Computed values

Ba$_2$CdC$_3$N$_6$ in C2/m, No. 12 by PET-OMAD-S (machine-learned potential) (remark: doubtful: the cell and its end members may not have kept one structure) => mixing enthalpy with respect to R-3m CdCN$_2$ and R-3m BaCN$_2$ 17.73 meV atom⁻¹